Q: What does rev-vdW-DF2 give for NH3 adsorbed on Rh(211) precovered with 9.4 NH per nm² (1.07 nm² cell)?
A: The longest N-H bond length within the adsorbate is 1.04 Å.